First-principles data

Zr3Rh4Ni (P4/mmm) by r2SCAN meta-GGA → V/N 16 Å³ per atom